* YFe (space group Cmcm, no. 63): r2SCAN net moment 0.00 μB per atom
* trirutile nickel tantalate: r2SCAN net moment 0.00 μB per atom
* CuZn3InS5 (space group C2221): r2SCAN+rVV10 net moment 0.00 μB per atom
* Sc6MoO12 (space group R-3): r2SCAN net moment 0.00 μB per atom
* ordered Sr0.2Ca0.8O (space group C2/m, no. 12): r2SCAN+rVV10 net moment 0.00 μB per atom
* 1T-RhTe2 (space group P-3m1): rev-vdW-DF2 net moment 0.00 μB per atom
* IrCu48Sn15 (space group Fmm2, no. 42): r2SCAN net moment 0.00 μB per atom
* 1T-niobium disulphide (space group P-3m1, no. 164): r2SCAN+rVV10 net moment 0.00 μB per atom
* BaRh2Ge2 (space group I4/mmm): r2SCAN net moment 0.00 μB per atom
* CaMg2N2 (calcium magnesium nitride) (space group P-3m1, no. 164): r2SCANh net moment 0.00 μB per atom
* Li4Mn3OF11 (space group P1, no. 1): r2SCAN+U net moment 0.00 μB per atom
* Ba4TiBi4 (space group P-43n): r2SCAN+rVV10 net moment 0.00 μB per atom
* Ba2Mg3Si4 (space group C2/m, no. 12): r2SCAN (remark: the magnetic order is undecided) net moment 0.06 μB per atom
* Ca3GeN (space group Pm-3m): r2SCANh (remark: the magnetic order is undecided) net moment 0.13 μB per atom
* laitakarite (Bi4Se3): r2SCAN+D4 net moment 0.00 μB per atom
* PdHf15N8 (space group Imm2, no. 44): r2SCAN net moment 0.00 μB per atom